First-principles data

| Crystal | Space group | Case | Functional | Remark | Result |
|---|---|---|---|---|---|
| Cd5 Hg1 S3 Se3 | P3m1, no. 156 | Li-for-Hg substitution, 1 in 4 | r2SCAN+rVV10 | doubtful | total magnetic moment per cell 0.415 Bohr magnetons; largest local spin magnetic moment μ_spin 0.079 Bohr magnetons |
| wurtzite InAs | P6₃mc, no. 186 | Si-for-As substitution, 6.25% Si | LDA | doubtful | total magnetic moment per cell 0.000 Bohr magnetons; largest local spin magnetic moment μ_spin 0.000 Bohr magnetons |
| F6 Fr2 Na1 Rh1 | Fm3̄m, no. 225 | Cd-for-Na substitution, 1 in 4 | vdW-DF2 | doubtful | total magnetic moment per cell 0.413 Bohr magnetons; largest local spin magnetic moment μ_spin 0.098 Bohr magnetons |
| K2NiF4-type Ba₂ZrO₄ | - | Ca-for-Zr substitution, 1 in 5 | optB86b-vdW | - | total magnetic moment per cell 1.954 Bohr magnetons; largest local spin magnetic moment μ_spin 0.269 Bohr magnetons |
| Ca6 Se1 Te5 | C2/m, no. 12 | Bi-for-Te substitution (site 1 of 3), 1 in 20 | PBEsol | doubtful | total magnetic moment per cell 0.500 Bohr magnetons; largest local spin magnetic moment μ_spin 0.192 Bohr magnetons |
| Hf2 S3 Se5 Sn2 | P3m1, no. 156 | neutral Hf vacancy (next to 6 Se), 36-atom cell | PBEsol+SOC | doubtful: the moment doesn't fit the electron count, so bands are partly filled on this k-mesh | total magnetic moment per cell 1.141 Bohr magnetons; largest local spin magnetic moment μ_spin 0.123 Bohr magnetons; magnitude of the largest atomic orbital magnetic moment 0.001 Bohr magnetons |
| Cu2MnZrS4 | Fmm2 | neutral Cu-on-Zr antisite, 32-atom cell | r2SCAN | doubtful: the moment doesn't fit the electron count, so bands are partly filled on this k-mesh | total magnetic moment per cell 0.722 Bohr magnetons; largest local spin magnetic moment μ_spin 4.283 Bohr magnetons |
| Cr1 N2 Ni1 | I4̄2d, no. 122 | neutral N vacancy, 32-atom cell | HSE06 | doubtful | total magnetic moment per cell 1 Bohr magnetons; largest local spin magnetic moment μ_spin 2.393 Bohr magnetons |
| C1 Cu1 N1 S1 | P6₃mc, no. 186 | Zn-for-C substitution, 1 in 8 | LDA | - | total magnetic moment per cell 1.963 Bohr magnetons; largest local spin magnetic moment μ_spin 1.405 Bohr magnetons |
| cubic Sc₂O₃ | - | Ta-for-Sc substitution (site 1 of 2), 1 in 16 | TM | doubtful | total magnetic moment per cell 1.918 Bohr magnetons |
| Al1 Ga3 P4 | P1̄, no. 2 | neutral interstitial P, 32-atom cell | r2SCAN | doubtful: the moment doesn't fit the electron count, so bands are partly filled on this k-mesh | total magnetic moment per cell 0.889 Bohr magnetons; largest local spin magnetic moment μ_spin 0.238 Bohr magnetons |
| tetragonal SrHfO₃ | I4/mcm, no. 140 | Mo-for-Sr substitution, 1 in 8 | HSE06 | - | total magnetic moment per cell 4 Bohr magnetons; largest local spin magnetic moment μ_spin 3.287 Bohr magnetons |
| Co5 Ir1 Ni1 | I4mm, no. 107 | In-for-Ir substitution, 1 in 5 | r2SCAN+rVV10 | doubtful | total magnetic moment per cell 52.57 Bohr magnetons |
| bridgmanite (MgSiO₃) | - | As-for-O substitution (4-fold site), 1 in 24 | LDA | - | total magnetic moment per cell 1 Bohr magnetons; largest local spin magnetic moment μ_spin 0.346 Bohr magnetons |
| B2 Cu2 O6 Sr1 | I4/mcm, no. 140 | Al-for-B substitution, 1 in 8 | N12 | not the ground state | total magnetic moment per cell 3.998 Bohr magnetons; largest local spin magnetic moment μ_spin 0.504 Bohr magnetons |
| O5 Ta2 | Cmmm, no. 65 | Mo-for-Ta substitution, 25% Mo | TPSS | - | total magnetic moment per cell 0.920 Bohr magnetons; largest local spin magnetic moment μ_spin 0.746 Bohr magnetons |